Calculated properties

compound, symmetry, system, theory, remark, formation energy per atom [eV/atom]
CoNiSi, #31, -, GGA-PBE, -, -0.50
HfSn2S5Se, -, freestanding sheet, GGA-PBE, doubtful: it includes the strain energy of another functional's geometry, -0.74
InAl2P3, Imm2, -, PET-MAD-S 1.6 (machine-learned potential), -, -0.61
ZrSnN2Cl2, -, sheet, PET-OMat-S (machine-learned potential), -, -1.08